Calculations on Si at an interstitial site in rhombohedral LaAlO3 (in the lowest form on its migration path) with r2SCAN (remark: rough, as the host's stress is far from linear; depends on the cell's size; a rival form or path lies close; not checked against measurements) yield a V_rel (q = 0) of 22.9 Å3.
With ωB97X-D3(BJ), we obtain for TiH2Cl2 + H2 → TiH3Cl + HCl (gas-phase protonolysis) a ΔS of reaction at 1 bar and 298 K of 18.8 J/(mol K) and a ΔZPE of reaction of 1.8 kJ mol⁻¹.
Calculations on an In atom (bonded to 5 O; 2.95 Å from the defect) at an O vacancy holding one H (charge -1; as H on metal; the missing O was bonded to 3 In and 1 Zn; nearest metals In at 2.1 Å, Zn at 2.3 Å, In at 2.4 Å, In at 2.4 Å and In at 3.1 Å) in non-crystalline In–Ga–Zn oxide with [In]:[Ga]:[Zn] = 1:3:6 with LAK on r²SCAN geometries (remark: such values missed their lab check, which had only other elements; a learned potential made the glass; it may ionize in a larger cell; metals trap two of the electrons, and in HSE06 such forms are almost never as stable as charge +1) yield a ¹¹⁵In quadrupolar coupling constant C_Q of 153 MHz.
With harmonic transition-state theory on optB88-vdW//rev-vdW-DF2, we obtain for the reaction Ir(cod)(Cp)* → Ir(cyclo[CCHCHCHCH])(cod)* + H* on Ir(111) precovered with 5.6 CO per nm² (1.61 nm² cell, cod: 1,5-cyclooctadiene) (remark: the same calculation in rev-vdW-DF2 missed its lab check on clean surfaces' barriers; the barrier may be too low, as DFT didn't follow the whole path; may be too fast, as any rise to the separated fragments isn't counted) a log10 of the forward rate constant in s⁻¹ at 200 °C of 12.9, a log10 of the forward rate constant in s⁻¹ at 300 °C of 12.9 and a log10 of the forward rate constant in s⁻¹ at 400 °C of 12.8.
Calculations on an O atom (bonded to 2 Ga and 1 Zn; to 3 Ga and 1 Zn without the defect; 2.33 Å from the defect) at an O vacancy with one H 3.9 Å away (charge -1; as H on metal; the missing O was bonded to 2 Ga and 2 Zn; the metals nearest to the vacant site are Ga at 1.4 Å, Ga at 1.7 Å, Ga at 2.1 Å, Ga at 3.0 Å and Ga at 3.6 Å) in amorphous Ga-Zn-O with Ga:Zn = 5:1 with r2SCAN (remark: such values missed their lab check; a learned potential made the glass; metals trap two of the electrons) yield a ¹⁷O quadrupolar coupling constant C_Q of 5.22 MHz and an electric-field-gradient (EFG) asymmetry η of 0.53.
Calculations on P on C's site next to Sc on Si's site in 4H-SiC (P63mc) (4H polytype, charge +1, spin 1/2, on the quasi-cubic site of C and the quasi-cubic site of Si, about Cs symmetry, nucleus: Sc with 4 C at 2.07 to 2.37 Å and 1 P at 2.43 Å, part of the defect, 2.14 Å from the atom with the most spin) with HSE06 (remark: not checked against measurements) yield a CQ(⁴⁵Sc) of 15.6 MHz and an EFG asymmetry (Vxx − Vyy)/Vzz of 0.61.
Calculations on the band of the antisymmetric N-C stretch of CH3 bonded to N (mixed with the rock of CH3 bonded to N; the lower in wavenumber of 2 such; one mode per cell) at the reacting site after the step N-H* + Hf(NMe2)4 → N-Hf(NMe2)3* + HNMe2 on amorphous Si3N4 slab bearing 4.3 NH2 and 4.3 NH per square nanometer of surface (1.2 nm² cell) with r²SCAN+rVV10 (remark: not checked against measurements; one small patch, and a learned potential made the glass; the product may have lower forms) yield an out-of-plane IR intensity per cell of 0.9 km/mol.
With r²SCAN ΔSCF on HSE06 geometries, we obtain for a Si atom (bonded to 1 H at 1.47 Å, 1 O at 1.66 Å and 2 N at 1.70 to 1.71 Å; 2.1 Å from the defect's centre; 3.5 Å into the amorphous Si2N2O from the interface) at an N vacancy (charge 0; spin moment 1 μB; 2.7 Å into the amorphous Si2N2O from the interface) in a stack of Si2N2O on Si(001) (remark: atoms' shifts narrowly missed their lab check; one small model of the interface; the mean of any spin-split line; atoms move off their sites; the frozen core made Si's shifts 12% too large in test molecules; includes this model's interface dipole) a silicon 2p core-electron binding energy relative to its average inside the Si with the defect absent of 2.55 eV.
Calculations on the band of the skeletal bend at N bonded to two C and Si (mixed with the motion of the slab's own bonds; skeletal bend at Si bonded to N and three Si; the lower in wavenumber of 2 such; one mode per cell) at the reacting site after the step Hf(NEtMe)4 → Hf(NEtMe)3* + NEtMe* on clean Si(100)-p(2×2) with buckled dimers (1.2 nm² cell) with rev-vdW-DF2 (remark: not checked against measurements; the product may have lower forms; less sure, as it couples to atoms that were held) yield an out-of-plane IR intensity per cell of 0.4 km/mol.
Calculations on the aqueous-phase deprotonation step [Mg(C4H4O6)(H2O)5] → [Mg(C4H3O6)(H2O)4]⁻ + H2O + H⁺ (ligand, in any protonation state: L-tartrate) with r²SCAN-D4/SMD//B3LYP-D4 with 12 explicit outer waters (remark: the same calculation in ωB97M-V/SMD missed its lab check; the method's mean absolute error on like measurements is 2.6 log units) yield a pK_a at 25 °C of 8.3.
With transition-state theory on RPBE//r²SCAN+rVV10, we obtain for the reaction N2H4 → NHNH2* + H* (dissociative adsorption) on monoclinic ZrO2(-111), bare (1.33 nm² cell) (remark: r2SCAN+rVV10 missed its lab check on barriers; a higher saddle may lie on the way) a log10 of the first-order rate constant in s⁻¹ for barrier crossing from the adsorbed state at 100 °C of 3.4, a log10 of the first-order rate constant in s⁻¹ for barrier crossing from the adsorbed state at 200 °C of 5.4, a log10 of the first-order rate constant in s⁻¹ for barrier crossing from the adsorbed state at 300 °C of 6.7 and a log10 of the first-order rate constant in s⁻¹ for barrier crossing from the adsorbed state at 400 °C of 7.7.
With r²SCAN+rVV10, we obtain for a short-circuited Pt(111)/wurtzite AlN(0001)/Pt(111) capacitor (8 cation planes thick, fcc Pt strained to fit the film, abrupt single-domain model, with 2/3 N added for each outermost cation at its top interface, polarized away from the top interface, at the interface that the polarization points away from) (remark: not checked against measurements; an electrode reconstructed) an area-normalised count of contacts from film nitrogen to electrode platinum of 4.0 per nm², a min. contact length (film N to electrode Pt) of 2.05 Å and an average contact length d_avg from nitrogen in the film to platinum in the electrode of 2.05 Å.
With HSE06 ΔSCF, we obtain for an O atom (bonded to 3 Al at 1.81 to 1.88 Å; 1.8 Å from the defect's centre; 3.6 Å into the amorphous Al2O3 from the interface) at an O vacancy (charge +2; 5.2 Å into the amorphous Al2O3 from the interface) in a stack of amorphous SiO2 with an amorphous Al2O3 overlayer (remark: atoms' shifts narrowly missed their lab check; one small model of the interface; includes a wider rearrangement of the stack) an O 1s core-level shift relative to the same atom in the defect-free structure of 0.95 eV.
With RPBE, we obtain for NbAl3 (I4/mmm) (D022 structure, in compression along [001], other stresses relaxed) a true stress in compression at 12% strain of 31.4 GPa, a true stress in compression at 14% strain of 32.6 GPa, a true stress in compression at 15% strain of 32.2 GPa and a true stress in compression at 16% strain of 31.3 GPa.
With rev-vdW-DF2, we obtain for the band of the antisymmetric C-H stretch of CH3 bonded to N (3 modes per cell) at the reacting site after the step SiMe3(NMe2) → SiMe3* + NMe2* on Mo(110), with half a layer of O in threefold hollows (2×1) (1.1 nm² cell) (remark: not checked against measurements; the product may have lower forms) an out-of-plane IR intensity per cell of 6.3 km/mol.
With r²SCAN + T-matrix and Boltzmann transport, we obtain for a Cr dopant on an In site in zinc-blende InAs (F-43m, cubic) (charge +1, 2 unpaired electrons, no free-carrier scattering, 1e20 defects/cm³) (remark: this method missed its lab check on dopants that give free carriers; the defect's scattering is probably a little low; leaves out scattering by the defect's spin or reorientation; the host's gap nearly or wholly closes in this functional) a phonon thermal conductivity degradation (T = 300 K) of 33 % and a 300 K thermal resistivity rise due to defects of 20 m K/kW.
Calculations on an O atom (neighbours Ga at 1.85 Å (which has 4 O), Ga at 1.92 Å (4 O), Ga at 1.96 Å (5 O); 2.21 Å from the defect) at an O vacancy (charge +2; the missing O was bonded to 3 Ga; nearest metals Ga at 2.0 Å, Ga at 2.2 Å, Ga at 2.4 Å, Zn at 3.1 Å and Ga at 3.1 Å) in amorphous Ga-Zn-O with Ga:Zn = 2:1 with LAK with a full core hole on r²SCAN geometries (remark: such values missed their lab check; a learned potential made the glass) yield a defect-induced shift of the same atom's O K-edge onset of 0.40 eV and an O K-edge absorption centroid shift relative to the same atom without the defect of -0.17 eV.
Calculations on vanadium (V, which isn't a vacancy) on Ti's site in tetragonal BaTiO3 (P4mm) with HSE06 (remark: the perfect host is probably unstable at 0 K; this method missed its lab check on levels) yield a ZPL (h⁺ capture at q = 0) of 1.98 eV, a Franck–Condon shift for hole capture at charge 0 of 1.35 eV, a mean phonon energy Eph for capture of a hole by the 0 charge state of 64 meV, a Huang–Rhys factor (lower bound) for hole capture in the 0 charge state of 21.0 and a classical activation barrier to radiationless hole capture at a centre of charge 0 of 0.08 eV.
Calculations on the band of the bend of CH bonded to two C and Ru (the 6th highest in wavenumber of 7 such; one mode per cell) at the reacting site after the step Ru(chd)(CO)3 → Ru(chd)(CO)2* + CO (chd = 1,3-cyclohexadiene) on hydroxylated α-Al2O3(0001), with 15.3 bridging OH per nm² (1.4 nm² cell) with rev-vdW-DF2 (remark: such values missed their lab check in r2SCAN+rVV10; the product may have lower forms) yield a ν̃_harm of 895 cm-1.
Calculations on interstitial B in Ga7AlAs8 (F-43m) (an ordered alloy) with HSE06 yield a shortest B–Ga bond length, q = +1 of 1.96 Å and a shortest B–As bond length, q = -1 of 1.93 Å.
With optB88-vdW on rev-vdW-DF2 geometries, we obtain for an ordered monolayer of the amine C10H6F17N (R-NH2 → RNH2*, R = 1H,1H,2H,2H-perfluorodecyl) on unmodified GaN (10-10) surface (2.43 molecules per nm², 2 per cell) (remark: not checked against measurements; protons moved, so the layer isn't quite the equation's product) a SAM formation energy per molecule vs the unfunctionalized surface and gas-phase precursor (negative if exothermic) of -3.33 eV.
Calculations on one P atom on free-standing monolayer h-BN with a four-atom hole (one N and its three neighbours) with HSE06-D3(BJ) on r²SCAN+rVV10 geometries (remark: barely checked against measurements; bonds of the sheet break open) yield a deepest-site energy with respect to the adsorbed atom on the undefected layer of -8.42 eV.
With HSE06 on r²SCAN geometries, we obtain for an extra Fe atom in hydrogenated amorphous silicon nitride (SiN:H) with 20% H (mean over cells' lowest sites) (remark: not checked against measurements; the glass is a bond-switching model; the guest binds to a flaw of the glass in some cells) a (2+/0) defect level above the top of the valence band of 2.09 eV.
Calculations on the reaction Ta(CH3NCH2)(N(CH3)2)4* → Ta(N(CH3)2)4* + CH3NCH2* on N-terminated ε-TaN(10-11) with harmonic transition-state theory on RPBE//rev-vdW-DF2 yield a log10 of the forward rate constant in s⁻¹ at 200 °C of 11.8, a log10 of the forward rate constant in s⁻¹ at 300 °C of 12.1, a log10 of the forward rate constant in s⁻¹ at 400 °C of 12.2 and a 300 °C reverse rate constant per site at unit coverages, log10(k/s⁻¹) of -8.0.